Simulation summary

We ran DFT-r2SCAN on YAsSe in P4/nmm and found that its density of states at the Fermi level is 0.12 per eV per atom.